Calculated properties

When K on Nb's site in amorphous NbN (mean over sites) is calculated with PBEsol on r2SCAN geometries (remark: not checked against measurements; a learned potential made the glass; some hops differ from the host atom's; only 2 sites gave a value; sites were chosen for an easy hop of the host's atom), the binding energy of the solute–V_Nb pair at neighbouring sites (positive = bound) is 0.74 eV.